Computed values

r2SCAN meta-GGA gives Fe<sub>3</sub>Si (triiron silicide) in Pm-3m (element: Fe) a maximum isomer shift difference Δδ between ⁵⁷Fe sites of 0.00 mm/s and a ⁵⁷Fe quadrupole splitting of 0.95 mm/s.